Calculated properties

tetragonal scheelite BiVO4, bismuth-site lead (Pb_Bi) by DFT-HSE06 -> transition level ε(+1/-1) measured from the VBM 0.82 eV, transition level ε(+1/-1) measured down from the CBM 2.47 eV
Sr5Ti2N6 in C2/c, N vacancy, site 8f at 0.06 0.48 0.38 by r²SCAN with HSE06 band edges -> transition level ε(+2/+1) measured from the VBM 1.18 eV, transition level ε(+2/+1) measured down from the CBM 1.41 eV, transition level ε(+1/0) measured from the VBM 2.41 eV, donor ionization energy (+1/0) 0.18 eV
MgHf2O5 in Cmcm, magnesium-site aluminum (Al_Mg) by r²SCAN with HSE06 band edges (remark: further charges may be stable) -> unpaired-electron count n_unp at a net charge of +1 0.00, unpaired-electron count n_unp at a net charge of 0 1, unpaired-electron count n_unp at a net charge of -2 1
Mg4CdTe5 in P3m1, (10-10) face, outermost layer Mg5Te5, subsurface Mg3Cd2Te5, from the bulk band edges by DFT-HSE06 -> ionization energy 6.0 eV
Ca3V2O8 in C2/m, (001) face, outermost layer Ca, subsurface 3 O by DFT-r2SCAN -> directionally averaged tensile surface stress -0.5 N/m
rhombohedral Sb, dilute P impurity by r²SCAN+rVV10 (remark: it replaces Sb) -> solution energy relative to the elemental solute 0.45 eV, enthalpy of solution at saturation 0.45 eV, solute misfit volume -12.2 Å³ per solute atom
LaGaTe2 in P21/m, tellurium-site fluorine (F_Te), site 2e at 0.7 0.25 0.42 by DFT-HSE06 (remark: further charges may be stable) -> transition level ε(+1/-1) measured from the VBM 1.24 eV, transition level ε(+1/-1) measured down from the CBM 0.28 eV
C3H12NNaO8P2 in P-1, O vacancy, site 2i at 0.4 0.34 0.58, in equilibrium with the phases into which the crystal would decompose by r²SCAN+rVV10 with HSE06 band edges (remark: further charges may be stable) -> energy of formation for net charge 0 with the electron chemical potential at the VBM 1.15 eV, energy of formation for net charge -1 with the electron chemical potential at the VBM 7.43 eV, energy of formation for net charge -2 with the electron chemical potential at the VBM 12.00 eV
LaZnPO in P4/nmm, lanthanum-on-zinc antisite defect (La_Zn) by r²SCAN with HSE06 band edges (remark: further charges may be stable) -> transition level ε(+1/0) measured from the VBM 1.43 eV, donor ionization energy (+1/0) 0.01 eV
Ag4P2S7 in C2/c, silver-site lithium (Li_Ag), site 8f at 0.24 0.21 0.66, in the growth that favours it most by r²SCAN with HSE06 band edges -> energy of formation for net charge 0 with the electron chemical potential at the VBM 0.07 eV, energy of formation for net charge -1 with the electron chemical potential at the VBM 2.56 eV, energy of formation for net charge -2 with the electron chemical potential at the VBM 4.45 eV
GaS in P-6m2, sulfur-site fluorine (F_S), site 2i at 2/3 1/3 0.15, in the growth that favours it most by r²SCAN+rVV10 with HSE06 band edges -> energy of formation for net charge +1 with the electron chemical potential at the VBM 0.56 eV, energy of formation for net charge 0 with the electron chemical potential at the VBM 1.74 eV, energy of formation for net charge -1 with the electron chemical potential at the VBM 3.08 eV
2H-AlN, aluminum-site yttrium complexed with hydrogen at an interstitial site (Y_Al–H_i) by DFT-HSE06 -> complex binding energy for EF at the VBM (energy cost of separating the pair) 0.68 eV, complex binding energy for EF at midgap (energy cost of separating the pair) 0.79 eV, complex binding energy for EF at the CBM (energy cost of separating the pair) 0.46 eV, complex binding energy for neutral defects (energy cost of separating the pair) 0.18 eV
KRh2P2 in I4/mmm, (103) face, outermost layer Rh, subsurface P by DFT-r2SCAN -> Δz of surface Rh (positive away from the slab center) -0.18 Å
LaPdIn5 in P4/mmm, (100) surface, ending in LaPdIn2 over 3 In by DFT-r2SCAN -> work function 3.6 eV
Ti2Ir2BiAs in Pm, bismuth-site vacancy (V_Bi), site 1a at 0.49 0 0.01 by r²SCAN with HSE06 band edges -> transition level ε(-2/-3) measured from the VBM 0.92 eV, transition level ε(-2/-3) measured down from the CBM 0.33 eV
CuBeGaSe3 in Cm, selenium-site fluorine (F_Se), site 2a at 0.49 0 0.73 by r²SCAN with HSE06 band edges (remark: further charges may be stable) -> ZPL (e⁻ capture at q = +1) 1.03 eV, relaxation energy E_rel (electron capture, initial charge +1) 0.94 eV, mean phonon energy Eph for capture of an electron by the +1 charge state 26 meV, lower bound on the Huang–Rhys factor S for electron capture in charge state +1 35.3, classical barrier for nonradiative electron capture in the +1 charge state 0.00 eV